## radium americium tin oxide (Ra2AmSnO6) [Fm-3m]
DFT-r2SCAN results
ΔE_f: -2.7 eV atom⁻¹

## RbMn3Sb5 [P6/mmm]
r2SCAN+rVV10 results
ΔE_f: -0.2 eV atom⁻¹

## Cs8Au5At [I-4]
DFT-r2SCAN results
ΔE_f: -0.5 eV atom⁻¹

## PtAsS4 [C2/m]
r2SCAN+rVV10 results
ΔE_f: -0.2 eV atom⁻¹